First-principles data

I4/mcm Mo2B(101) on Pnma GdAlO3(001); r2SCAN+rVV10; shortest distance across 2.18 Å; interface dipole 0.357 eV
film of orthorhombic W₂C(101) on tetragonal La₂O₂Te(101); r2SCAN+rVV10 with HSE06 band edges (remark: this method failed a lab check: a barrier's change between two metals on one substrate); electron barrier 0.636 eV; hole barrier 1.98 eV